| Formula | Symmetry | Case | Method | Result | observed |
|---|---|---|---|---|---|
| KPt2Te3 | R-3m | - | DFT-r2SCAN | formation energy from the elements -0.68 eV/atom | - |
| Cs3SrBr5 | C2/c | compare: mixture | DFT (LDA) | V_0 (LDA) 38.49 Å3/atom; E_f (LDA) -1.939 eV/atom | - |
| KZnBi | P63/mmc | - | r2SCAN+rVV10 | magnetic moment 0.00 μ_B/atom | - |
| CsCdI3 | Pnma | - | r2SCAN+rVV10 | weight loss as iodine in the first decomposition step 20.3 % | - |
| half-Heusler TiPdSb | - | - | DFT-PBE | ρ 7.52 g cm⁻³; formation energy with respect to competing phases 49 meV/atom; atomization energy per atom 4.38 eV/atom; N(E_F) 1.75 per eV per atom | - |
| KLaScOsO6 | P1 | - | DFT-r2SCAN | ρ 6.64 g cm⁻³; formation energy with respect to competing phases 1 meV/atom; atomization energy per atom 6.05 eV/atom | - |
| Fe3GeTe2 (FGT) | P63/mmc | - | DFT-r2SCAN | formation energy from the elements -0.07 eV/atom | - |
| orthorhombic YMnO3 | Pnma | - | r2SCAN+U | largest site-resolved magnetic moment 3.35 Bohr magnetons; μ_0M 0.82 T; magnetic energy difference ΔE = E_other − E_FM (lowest-energy other order) 3 meV per magnetic atom | ordered moment = 3.1 μB (orthorhombic, for Mn, helical magnetic structure, neutron diffraction); YMnO3 (hexagonal, P63cm): saturation moment per atom = 0.04 μB (in a saturating field, average per Mn over oxygen-deficient strained film on Al2O3 with coexisting ferromagnetic and antiferromagnetic regions, SQUID magnetometry) |
| Li2SeBr6 | R-3 | - | DFT-HSE06 | calculated smallest valence-to-conduction band separation at the same k-point 3.23 eV | - |
| NaMnMoN3 | Cc | - | DFT-r2SCAN | largest altermagnetic splitting between spin-up and spin-down bands 0.24 eV; average altermagnetic (AM) splitting of opposite-spin bands 0.070 eV; stabilization energy of the best altermagnetic state over the best non-altermagnetic state 2.0 meV per magnetic atom | - |
| TlPbBr3 | R-3 | - | r2SCAN+rVV10 | formation energy from the elements -0.97 eV/atom | - |
| Tl2TeS2 | Pnnm | - | DFT-PBE | magnetic moment 0.00 μ_B/atom | - |
| Fe2IrPd | I4/mmm | - | DFT-r2SCAN | magnetic moment 0.00 μ_B/atom | - |
| CaFeO(AsO4) | C2/c | - | r2SCAN+rVV10 | magnetic moment 0.00 μ_B/atom | - |
| BPO4 (boron phosphate) | C2221 | - | evGW0 from r2SCAN | evGW0 direct band gap 11.11 eV | - |
| Cs2LiVO4 | Cmc21 | - | r2SCAN+rVV10 | K_0 38 GPa | - |